Compound  System  Functional  Remark  Change in adsorbate binding energy from the clean surface (positive = weakened, negative = strengthened) [eV]
SiH2I2/C54-TiSi2(111) (Si termination, I precoverage 5.9 nm⁻²)  surface cell area 1.36 nm²  r2SCAN+rVV10//rev-vdW-DF2  the same calculation in rev-vdW-DF2 missed its lab check on clean surfaces; a pose with a barely broken bond is lower; an adsorbed state may be short-lived; it may split as it lands; the layer has a lower arrangement that the search missed; it binds differently on the clean surface  0.00